| Compound | Space group | Case | Method | Remark | Result |
|---|---|---|---|---|---|
| β-O | R-3m | -2% biaxial strain in the (0001) plane | TM | doubtful | hole effective mass mh* harmonically averaged over directions 4.355 m_0 |
| ScPt2Hg | P4/mmm | - | PET-OMAD-S (machine-learned potential) | - | atomic volume 16.8 A^3/atom |
| Cd3Zn3Se5Te | P3m1 | +1.6% biaxial strain in the (0001) plane | Stillinger-Weber (force field) | - | atomic volume 26.5 A^3/atom |
| ErCoC | P4_2/mmc | +1.6% [100] uniaxial strain, lateral dimensions fixed | PBEsol+DMFT | 4f levels left out | calculated VBM–CBM gap 0.00 eV |
| ordered Mg0.2Cd0.4Hg0.4S | R3m | at p = 8 GPa | DFT (PBEsol) | - | calculated Eg (direct) 0.566 eV |
| MnGeO2 | Cmc2_1 | +2% biaxial strain parallel to (010) | rev-vdW-DF2 | - | magnetization M 0.00 Bohr magnetons per atom |
| Au4NiGa | Cmmm | - | r2SCAN meta-GGA | - | ΔHf -0.05 eV atom⁻¹ |
| Li2CdIn | F-43m | - | r2SCAN meta-GGA | - | atomic volume 18.9 A^3/atom |